First-principles data

optB88-vdW gives a neutral Ca vacancy in SrCaIr2Si2 in P4mm (24-atom cell) a density of states N(E) averaged over approximately E_F ± 0.4 eV of 0.486 states/eV per atom.
SG4 predicts that Br replacing Te (BrTe) (site 5 of 10) in WTa4Te10 in #8 (site fraction 1/30) has a density of states N(E) averaged over approximately E_F ± 0.4 eV of 0.598 states/eV per atom.